DFT results

Crystal, Case, Functional, Remark, Result
Si-Si bond cleavage in Si(SiH₃)(OH)₂-SiH₃ (a cluster model of silicon) by HF₂⁻ in aqueous solution, "1 additional explicit water molecule(s), etchant 1 mol/L, associative pathway", ωB97M-V/SMD//B3LYP-D4, "this method missed its lab check; the vibrations don't confirm a saddle; with so few waters the separated reactants lie too high, so the etchant seems too reactive", electronic energy of TS1 (Si–F bond formation) relative to the isolated reactants -16.3 kJ/mol
attack of aqueous F⁻ that breaks the Si–Si bond of the SiGe cluster model SiF₃-Si(SiH₃)(GeH₃)₂, "associative attack at 1 molar etchant, with 3 more water molecules included explicitly", ωB97M-V/SMD//B3LYP-D4, "this method missed its lab check; no saddle was found, so a constrained structure stands in for it", electronic energy of TS1 (Si–F bond formation) relative to the isolated reactants -36.1 kJ/mol
oxidation of the silicon model compound Si(SiH₃)₂F–H at the Si–H bond with ClO⁻ in water, "reactants plus 3 explicit H2O, etchant conc. 1 M, multistep oxidative route", ωB97M-V/SMD//B3LYP-D4, "this method missed its lab check; no saddle was found, so a constrained structure stands in for it", electronic energy of TS1 (Si–O bond formation) relative to the isolated reactants -24.4 kJ/mol
the aqueous cleavage of the Si-Si bond of SiH2(OH)-SiH3 (a cluster model of silicon) by HF2⁻ with NH4⁺, "3 further explicit waters, etchant at 1 mol/L, its parts already together, associative path", ωB97M-V/SMD//B3LYP-D4, "this method missed its lab check; no saddle was found, so a constrained structure stands in for it", "relative electronic energy of TS1 (Si–F formation and 2 H transfers, separated reactants taken as zero) 24.6 kJ/mol"
cleavage of the Si–H bond in Si(SiH₃)₂F-H (Si cluster model) by aqueous NH₂O⁻, "associative attack at 1 molar etchant, with 3 more water molecules included explicitly", ωB97M-V/SMD//B3LYP-D4, "this method missed its lab check; no saddle was found, so a constrained structure stands in for it", "ΔE_elec of TS1 (Si–O formation, H transfer) vs. separated reactants -25.0 kJ/mol"
"etch reaction of GeH(GeH₃)₂-GeH₃ with NH₄⁺/HF₂⁻ (germanium cluster model, Ge-Ge bond breaking, aqueous)", "explicit solvation by 3 extra waters, 1 molar etchant in preassociated form, direct channel, not via an adduct", ωB97M-V/SMD//B3LYP-D4, "this method missed its lab check; no saddle was found, so a constrained structure stands in for it", electronic energy of the first transition state relative to the separated reactants (Ge-F forms and Ge-Ge breaks) 111.3 kJ/mol
the aqueous cleavage of the Ge-O bond of GeF3-OSi(OH)3 (a cluster model of a silicate of Ge) by HF, "3 further explicit waters, etchant at 1 mol/L, associative path", ωB97M-V/SMD//B3LYP-D4, "this method missed its lab check; no saddle was found, so a constrained structure stands in for it", electronic energy of TS1 (Ge–O bond formation) relative to the isolated reactants -36.1 kJ/mol